clean (111) surface of Al, reaction Pt(MeCp)Me3 → Pt(MeCp)Me2* + Me* (dissociative adsorption), 1.10 nm² surface cell / r2SCAN+rVV10 (remark: not checked against measurements; other bonds change too) / reaction energy from separated reactants to product -2.81 eV
the reaction Al(CH3)* + H* → Al* + CH4* on Al/Cu-terminated η2-CuAl(001) (axes b < c < a) / optB88-vdW//rev-vdW-DF2 (remark: this method puts whole depositions too far uphill) / surface reaction energy ΔE, each adsorbate in its own cell 0.01 eV
Si(111) with H termination away from the reaction site, reaction I* + H* → HI(g) (recombinative desorption) at two neighbouring top atoms (Si-I and Ge-H), 1.15 nm² surface cell / rev-vdW-DF2//r2SCAN+rVV10 (remark: not checked against measurements) / E_rxn to fully separated products 2.97 eV
HCOOH* → CHOH* + O* on Mo(110) precovered with 2.7 CH₂CHCH₂/nm², surface cell area 1.12 nm² / rev-vdW-DF2 (remark: not checked against measurements; an adsorbed state may be short-lived) / surface reaction energy ΔE, each adsorbate in its own cell -1.17 eV
reaction Al(dmap)(CH3)* → Al(dmap)* + CH3* on Al/Ni-terminated NiAl(110) precovered with 3.2 Al(CH3) per nm², 0.94 nm² cell, dmap: 1-dimethylamino-2-propoxide / rev-vdW-DF2 (remark: this method puts whole depositions too far uphill) / surface reaction energy ΔE, each adsorbate in its own cell 0.61 eV
SiH₃Cl(ads) → SiH₃(ads) + Cl(ads) on MoSi₂(112) (tetragonal, Si termination, F precoverage 16.9 nm⁻²), surface cell area 1.24 nm² / optB88-vdW//rev-vdW-DF2 (remark: not checked against measurements; the surface itself rearranges; the layer rearranges into a higher form than its reference, and a lower one may exist; the layer has a lower arrangement that the search missed; may include a further rebuilding of the surface) / surface reaction energy ΔE, each adsorbate in its own cell 1.22 eV
conversion of adsorbed CH₃N(CH)CH₂CH(CH₃)O and adsorbed oxygen into adsorbed CH₃N(C)CH₂CH(CH₃)O and adsorbed OH on Ni(111) / optB88-vdW//rev-vdW-DF2 (remark: not checked against measurements) / surface reaction energy ΔE, each adsorbate in its own cell -0.59 eV
amorphous Si₂N₂O with surface concentrations [NH₂] = 1.7 nm⁻², [OH] = 3.4 nm⁻² and [NH] = 3.4 nm⁻², etch step (*NH)2(*O)Si(OH) + HF(g) + NH3(g) → (*NH)2(*O)SiF + H2O(g) + NH3(g) (HF replacing OH, with NH3 as the proton's relay), Si site with initial bond lengths Si-O 1.62, 1.66 Å and Si-N 1.70, 1.73 Å, breaking the 1.62 Å bond, 1.18 nm² cell / rev-vdW-DF2//r2SCAN+rVV10 (remark: not checked against measurements; its edge-sharing tetrahedra may be unusually reactive; one patch of a glass that a learned potential made; one site of one small amorphous model; the surface is metastable, as it has a lower form) / energy of reaction for infinitely separated reactants and products -0.25 eV / adsorbed product complex energy with respect to the isolated reactants -0.98 eV / energy cost of releasing both volatile products from the surface into the gas phase 0.74 eV
reaction Al(CH2CHCH2)(N(CH3)2)2* → Al(N(CH3)2)2* + CH2CHCH2* on Al-terminated Ni2Al3(10-11) / rev-vdW-DF2 (remark: this method puts whole depositions too far uphill) / surface reaction energy ΔE, each adsorbate in its own cell -0.43 eV
clean (110) surface of Ta, reaction TiCl3* → TiCl2* + Cl* (further dissociation; following TiCl4 → TiCl3* + Cl*; the grafted Ti is bonded to four Ta of the surface), 1.23 nm² surface cell / RPBE//r2SCAN+rVV10 (remark: not checked against measurements) / net energy change on reaction, ΔE 0.35 eV / reaction energy to the product, at the best site found -0.04 eV
reaction TiCpCl3* + H* → TiCl3* + CpH* on Si/Ti-terminated C54-TiSi2(131) (axes a < b < c) / RPBE//rev-vdW-DF2 (remark: this method puts whole depositions too far uphill) / surface reaction energy ΔE, each adsorbate in its own cell -0.92 eV
conversion of Al(CH₃CH(CH₂)CH₃)Cl₂(ad) to Al(CH₃CH(CH₂)CH₃)Cl(ad) + Cl(ad) on the mixed Al/Ru termination of RuAl(110) / optB88-vdW//rev-vdW-DF2 (remark: this method puts whole depositions too far uphill) / surface reaction energy ΔE, each adsorbate in its own cell 0.18 eV
elementary step Rh(cyclo[CH₂CHCHCHCHCH])(ads) → Rh(ads) + cyclo[CH₂CHCHCHCHCH](ads) on the Rh(100) surface / r2SCAN+rVV10//rev-vdW-DF2 (remark: this method puts whole depositions too far uphill; a bond is so stretched that an adsorbate may be little more than its pieces) / surface reaction energy ΔE, each adsorbate in its own cell -0.13 eV
CHCHC(a) → CHC(a) + CH(a) on the iridium (100) surface / optB88-vdW//rev-vdW-DF2 (remark: not checked against measurements) / surface reaction energy ΔE, each adsorbate in its own cell -0.67 eV
hydroxylated α-Al2O3(0001), with 15.3 bridging OH per nm², reaction O-H* + O-Al(OMe)2* → (O)2Al(OMe)* + MeOH (later ligand exchange; following O-H* + Al(OMe)3 → O-Al(OMe)2* + MeOH; the grafted Al is bonded to one O and two OH of the surface), 1.37 nm² cell / rev-vdW-DF2//r2SCAN+rVV10 (remark: not checked against measurements) / energy of the separated products relative to the initial state 0.57 eV / reaction energy to the bound products, pre-desorption -0.13 eV / E_des of the gas-phase product 0.70 eV
OH-terminated amorphous InGaZnO₄ (6.9 OH nm⁻²), reaction O-H* + ZrCl4 → O-ZrCl3* + HCl (first ligand exchange), 1.16 nm² supercell / HSE06-D3(BJ)//r2SCAN+rVV10 (remark: not checked against measurements; one patch of a glass that a learned potential made; other bonds change too) / energy of reaction ΔEr (reactants and products both separated) -1.49 eV / reaction energy ΔE from non-interacting reactants to adsorbed products, desorption not included -1.81 eV / E_des of the gas-phase product 0.33 eV